Formula & Space group & Functional & Result \\
\hline
Fe6CoNi2Si3 & Imm2 & HSE12 & calculated energy band gap 0.00 eV \\
Zn4AgInY6 & I4/mmm & MACE-MPA-0 (machine-learned potential) & mean atomic volume 23.8 A^3/atom \\